DFT results

- RbAu3Cd5 (space group Cmcm), (130) surface: r²SCAN work function 3.56 eV
- Co5Ir2 (space group C2/m), (20-1) surface: r²SCAN work function 4.41 eV
- Hf3OsCu2 (space group P-3m1), (10-11) surface: r²SCAN work function 3.51 eV
- ZrTaOs (space group Imma), (103) surface: r²SCAN work function 3.92 eV